[ωB97X-D3(BJ)] gaseous FeI(CO)4⁻, singlet, anion of: tetracarbonyliodoiron: net Hirshfeld charge on the Fe atom = -0.15 e, net Hirshfeld charge on the I atom = -0.33 e, minimum Hirshfeld charge on a single CO ligand = -0.14 e, most positive carbonyl ligand charge (Hirshfeld) = -0.10 e
[ωB97X-D3(BJ)] gaseous Fe(CO)4(PH3)⁺, doublet, cation of: tetracarbonyl(phosphine)iron: net Hirshfeld charge on the Fe atom = 0.01 e, minimum Hirshfeld charge on a single CO ligand = 0.13 e, most positive carbonyl ligand charge (Hirshfeld) = 0.15 e, net Hirshfeld charge of the phosphine fragment = 0.40 e, unpaired spin population on iron from Hirshfeld analysis = 0.88, minimum Hirshfeld spin population on a single CO ligand = 0.01
[ωB97X-D3(BJ)] gaseous Fe(C6H6)⁻, quartet, anion of: (benzene)iron (remark: a ground state's spin is unsure): net Hirshfeld charge on the Fe atom = -0.36 e, Hirshfeld charge on the benzene ligand = -0.64 e, unpaired spin population on iron from Hirshfeld analysis = 3.35, Hirshfeld spin population on the benzene ligand = -0.34
[ωB97X-D3(BJ)] gaseous FeF(CO)3, name: tricarbonylfluoroiron (remark: a ground state's spin is unsure): net Hirshfeld charge on the Fe atom = 0.15 e, net Hirshfeld charge on the F atom = -0.35 e, net charge on each carbonyl ligand from Hirshfeld population analysis = 0.07 e, unpaired spin population on iron from Hirshfeld analysis = 2.76, unpaired spin population on fluorine from Hirshfeld analysis = 0.16, Hirshfeld spin population on each CO ligand = 0.03